Simulation summary

IrPt3Sb8 (space group R-3); DFT (LDA) (remark: doubtful: it includes the strain energy of another functional's geometry); heat of formation -0.5 eV/atom
PdGa3, film with its surfaces parallel to the (100) planes, approximately 8 Å thick; SCAN+rVV10 (remark: doubtful); electronic density of states near the Fermi level (within about 0.2 eV) 0.310 states/eV per atom